Q: What does r²SCAN+rVV10 give for the reaction O-H* + Ta(NtBu)(NMe2)3 → O-Ta(NtBu)(NMe2)2* + HNMe2 (Ta(NtBu)(NMe2)3 = (tert-butylimido)tris(dimethylamido)tantalum) at a full inhibitor layer of (dimethylamino)trimethylsilane (bound by SiMe3(NMe2) + H* → SiC3H9* + C2H7N; 2.8 per nm²) on amorphous SiO2 with 4.1 OH per nm² (1.45 nm² cell) (remark: not checked against measurements; from a constrained structure, not a true saddle; one patch of a glass that a learned potential made; the slab has a lower form)?
A: The TS energy relative to separated reactants is 1.25 eV, the transition-state energy relative to the adsorbed state is 1.92 eV and the ΔETS = ETS(with inhibitor) − ETS(without inhibitor), best site on each surface is 2.49 eV.

Task: estimate the rev-vdW-DF2//r²SCAN+rVV10 result for trimethylgallium adsorbed on a full inhibitor layer of (dimethylamino)trimethylsilane (bound by SiMe3(NMe2) + H* → SiC3H9* + C2H7N; 2.5 per nm²) on amorphous HfO2 film surface with an areal OH density of 6.7/nm² (1.19 nm² cell) (remark: not checked against measurements; one patch of a glass that a learned potential made).
Answer: non-dissociative adsorption energy (negative if bound) -0.41 eV

Q: What does rev-vdW-DF2//r²SCAN+rVV10 give for the reaction Si2H6 → SiH2(SiH3)* + H* (with one of the surface's OH pulled off it and onto the Si, so that the unit has no bond to the surface) on amorphous Al2O3 film surface with an areal OH density of 7.2/nm² (1.11 nm² cell) (remark: r2SCAN+rVV10 missed its lab check on barriers; a lower path may exist; one patch of a glass that a learned potential made; the saddle may be that of another motion; the slab has a lower form)?
A: The TS energy relative to separated reactants is 0.87 eV.

Task: estimate the transition-state theory on HSE06-D3(BJ)//r²SCAN+rVV10 result for the reaction Si-H* + Hf(OiPr)4 → Si-OiPr* + HfH(OiPr)3 (Hf(OiPr)4 = tetraisopropoxohafnium) on Si(100)-(2×1) with two H per dimer, one on each dimer atom (2.36 nm² cell, gas at 10 Pa) (remark: r2SCAN+rVV10 missed its lab check on sticking probabilities).
Answer: log10 of the site-normalized net reaction rate in s⁻¹ at 150 °C, with competing channels neglected -5.3, log10 of the site-normalized net reaction rate in s⁻¹ at 250 °C, with competing channels neglected -5.0, log10 of the site-normalized net reaction rate in s⁻¹ at 350 °C, with competing channels neglected -4.8 and log10 of the site-normalized net reaction rate in s⁻¹ at 450 °C, with competing channels neglected -4.6

Task: estimate the rev-vdW-DF2//r²SCAN+rVV10 result for (tert-butylimido)tris(dimethylamido)tantalum adsorbed on a full inhibitor layer of butanethiol (bound by BuSH → C4H9S* + ½ H2; 6.1 per nm²) on bare Cu(111) slab (1.48 nm² cell) (remark: not checked against measurements).
Answer: non-dissociative adsorption energy (negative if bound) -0.52 eV

Q: What does r²SCAN+rVV10 give for the reaction C6H5S* + H2O → PhSH + OH* at a full inhibitor layer of benzenethiol (bound by PhSH → C6H5S* + ½ H2; 2.0 per nm²) on bare W(110) slab (1.48 nm² cell)?
A: The dTS(H–S) of the bond formed in the reaction is 1.53 Å, the O–H separation at the saddle point for the bond that breaks is 1.37 Å, the S-W interatomic distance at the TS geometry (min. of 3 bonds broken in the reaction) is 2.62 Å, the longest sulfur–tungsten distance in the transition state among the 3 such bonds broken in the reaction is 3.52 Å, the C-W interatomic distance at the TS geometry (min. of 10 bonds broken in the reaction) is 2.21 Å and the longest carbon–tungsten distance in the transition state among the 10 such bonds broken in the reaction is 3.10 Å.

Task: estimate the optB88-vdW//r²SCAN+rVV10 result for the reaction O-H* + MoCl5 → O-MoCl4* + HCl at a full inhibitor layer of bis(dimethylamino)dimethylsilane (bound by SiMe2(NMe2)2 + H* → SiC4H12N* + C2H7N; 2.0 per nm²) on amorphous MoO3 with 4.1 OH per nm² (a model of molybdenum's native oxide) (1.46 nm² cell) (remark: not checked against measurements; a structure isn't fully relaxed; from a constrained structure, not a true saddle; its electronic state is in doubt; one patch of a glass that a learned potential made).
Answer: transition-state energy relative to the adsorbed state 0.51 eV

Task: estimate the r²SCAN+rVV10 result for the reaction Ru(tmm)(CO)3 → Ru(tmm)(CO)3* (between the inhibitors; Ru(tmm)(CO)3 = tricarbonyl(trimethylenemethane)ruthenium) at a full inhibitor layer of acetone (bound by acetone → C3H5O* + ½ H2; 4.4 per nm²), less one molecule per cell, on bare Ru(0001) slab (1.57 nm² cell) (remark: not checked against measurements; a lower path may exist; the inhibitors move aside, over an unknown barrier; the top may be a constrained point on the way into the layer).
Answer: TS energy relative to separated reactants -0.03 eV and transition-state energy relative to the adsorbed state 0.66 eV